Al16P8I13Br11 (P1, #1), tellurium substitutional on iodine
functional: the study of a defect (r2SCAN, against HSE06's band edges)
defect's formation energy in mid-gap, under the growth that favours it: 0.68 eV